With MS0, we obtain for MoNbN (P3m1) a density of states within about 0.2 eV of the Fermi energy of 0.627 states/eV per atom and an average electron speed at the Fermi level of 5.652 10⁵ m/s.